Crystal; Symmetry; System; Functional; Remark; Result; experiment
Ta3W5; Im-3m; -; DFT (r2SCAN); -; net magnetic moment 0.00 μB/atom; -
KNa2BaFeTi3Si4O18; P1; -; r2SCAN+U, with HSE06's ε∞; -; static dielectric constant 10.2; -
MgCdTeS; R3m; -; perturbation theory (r2SCAN); -; electronic permittivity, as AMSET was given it 5.5; -
Mg2ScO3; Immm; -; r2SCAN with the coupling to phonons; -; Sommerfeld coefficient γ in r2SCAN, with any correction for spin-orbit coupling 3.31 mJ/(mol K²); -
scheelite-type SrMoO4; -; -; DFT (r2SCAN); -; static dielectric constant 9.2; static permittivity = 9.49 (ceramic, microwave frequency)
TiCu; P4/nmm; -; DFT (PBEsol); -; "shear modulus 44 GPa; Young's modulus 119 GPa"; TiCu (amorphous): Young's modulus = 98.6 GPa
Cs3SbS3; P2_13; -; hybrid DFT (HSE06); -; "calculated least direct gap 3.60 eV; calculated band gap with spin-orbit coupling 3.49 eV"; -
BaTa4O6; P4/mmm; temperature: 300; Boltzmann equation in PET-MAD, on a structure that the potential relaxed and DFT didn't; "without scattering by electrons; metallic, and in good metals electrons carry most of the heat; the lattice part leaves out scattering by electrons, so may be too high"; "lattice thermal conductivity along b at 300 K by the Boltzmann equation in a learned potential 13.01 W/(m K); lattice thermal conductivity along c at 300 K by the Boltzmann equation in a learned potential 6.67 W/(m K)"; -
BaY2Te4; Pnma; -; hybrid DFT (HSE06); -; calculated least direct gap 1.41 eV; -
FeOBr; Pmmn; -; r2SCAN+U; -; "largest atomic moment 3.86 μB; magnetisation 0.00 T; lead of parallel spins over the best other order -103 meV per magnetic atom"; -
Sc2Ni3P4; P-4m2; -; DFT (r2SCAN); -; "shear modulus 84 GPa; Young's modulus 213 GPa"; -
Ti4WIr3; I4/mmm; -; DFT (r2SCAN); -; formation energy -0.80 eV/atom; -
Rb2Se2O5; P1; -; HSE06+D3; -; volume 19.7 Å³/atom; -
Zn2OSe; I-42d; (110) surface; DFT (r2SCAN); -; surface energy 0.57 J/m2; -
KOH; P2_1/c; -; hybrid DFT (HSE06); -; calculated least direct gap 5.62 eV; -
β-Ge3N4; -; -; a fit to the RPA's screening (on r2SCAN's bands); -; inverse range of the screening 1.37 Å⁻¹; -
Fe2Co2Al; R-3m; (0001) surface; DFT (r2SCAN); -; surface energy 2.70 J/m2; -
(11-20) Hf5Al3N surface; P6_3/mcm; -; DFT (r2SCAN); -; surface energy 2.14 J/m2; -
GaGeO3; P-31m; -; r2SCAN, of the electrons alone, at long wavelengths; -; "birefringence 0.079; refractive index 1.931"; -
Ga4Sb3As; P-43m; temperature: 900, bands: hse06, carriers: electrons, doping: 19; AMSET without the carriers' screening of phonons (r2SCAN's bands fitted to HSE06's, without spin-orbit coupling); -; "share of polar phonons in the pure crystal's scattering of electrons at 900 K 69 %; rate at which polar phonons scatter electrons in the pure crystal at 900 K 14.9 per ps; Seebeck coefficient with 10¹⁹ electrons per cm³ at 900 K by AMSET -200 μV/K"; -
Sr2Ca3Bi4; P21/c; (010) surface; r2SCAN+rVV10; -; ionization energy 2.95 eV; -
Li2PtO2; Immm; temperature: 300; Boltzmann equation in the hybrid HSE06; -; "mean lattice thermal conductivity at 300 K by the Boltzmann equation in HSE06 14.71 W/(m K); lattice thermal conductivity in its worst direction at 300 K by the Boltzmann equation in HSE06 7.43 W/(m K); ratio of the best direction's lattice thermal conductivity to the worst's at 300 K by the Boltzmann equation in HSE06 3.64; mean width of the phonons, as a share of their frequency, at 300 K by the Boltzmann equation in HSE06 3.52 %; share of the lattice thermal conductivity that is tunnelling between modes at 300 K by the Boltzmann equation in HSE06 2.02 %"; -
Ca3Sn5; Cmcm; -; DFT (r2SCAN); -; net magnetic moment 0.00 μB/atom; -
PbTi2O6; Pbcn; -; HSEsol; -; formation energy -2.46 eV/atom; -